Crystal, Symmetry, System, Theory, Remark, Result
wurtzite GaN, P63mc, "Cd on Ga's site next to Fe on Ga's site, charge 0, spin 2, about C1 symmetry, nucleus: Ga with 4 N at 1.93 to 1.98 Å, 3.18 Å from the atom with the most spin", DD-PBE0 on HSE06 geometries, -, e²qQ/h for ⁶⁹Ga 13.3 MHz; Voronoi spin population of the atom 0.011 electrons
monoclinic gallia, -, "complex formed by a Ti dopant on a Ga site and a Li dopant on a Ga site, charge 0, spin 1/2, on the Ga site with 4 O at a mean 1.84 Å and the Ga site with 6 O at a mean 2.00 Å, about C1 symmetry, nucleus: Ga with 6 O at 1.92 to 2.08 Å, 2.01 Å from the atom with the most spin", HSE06, "the sign means little, as η is near 1", e²qQ/h for ⁶⁹Ga -9.37 MHz; nuclear quadrupole coupling asymmetry η 0.93